Computed values

Task: estimate the r²SCAN with half a core hole result for an O atom (neighbours In at 2.06 Å (which has 6 O), In at 2.09 Å (5 O), In at 2.13 Å (6 O)) in amorphous InGaZnO4 (cooled at 3 K/ps) (defect-free, quenched sample 4, 1 eV broadening, energy scale calibrated to ZnO's measured peak) (remark: not checked against measurements; a learned potential made the glass).
Answer: O K-edge absorption cross section at the 1st of 3 peaks 0.93 Mb, peak absorption cross section at the oxygen K edge (2nd peak out of 3) 1.03 Mb and σ_abs at the 3rd of 3 O K-edge peaks 0.57 Mb